Calculated properties

Cd₂HgZnSe₄ in Pm by MACE-MPA-0 (machine-learned potential) -> incompressibility 43 GPa
MnRhIr₆ in Fmmm by MACE-MPA-0 (machine-learned potential) -> incompressibility 337 GPa
MnPd₂Ni in P4/mmm by PET-OMat-S (machine-learned potential) (remark: not the ground state) -> incompressibility 109 GPa
La2Rh4PtBi3 in P-4m2 by DFT-PBEsol -> incompressibility 116 GPa
MoWAl₁₀ in P312 by DFT-PBEsol -> incompressibility 130 GPa
CrPt2In in P4/mmm by PET-OMat-S (machine-learned potential) -> incompressibility 143 GPa
Hf₂Mn₂N in Cmmm, on the lattice of Hf2Ti2N by PET-OMat-S (machine-learned potential) -> incompressibility 77 GPa
Hg₂ZnSTe₂ in I4̄m2 by DFT-r2SCAN -> incompressibility 48 GPa
MgZn₂SSe₂ in Imm2 by DFT-r2SCAN -> incompressibility 63 GPa
AgAu₃Sb in C2/c by DFT-PBEsol -> incompressibility 129 GPa
VCuIn₂ in P4/mmm by N12 -> incompressibility 110 GPa
La₈Au₂Ag in C2/m by PET-MAD-S 1.6 (machine-learned potential) -> incompressibility 31 GPa
IrRhZnGa in F4̄3m by DFT-r2SCAN -> incompressibility 224 GPa
PtCuPO2 in Cmc21 by DFT-PBEsol -> incompressibility 126 GPa
Fe2Ni9Si in P4/mmm by MACE-MPA-0 (machine-learned potential) -> incompressibility 209 GPa
Fe₂CoAlC in P4/mmm by PET-OMat-S (machine-learned potential) -> incompressibility 209 GPa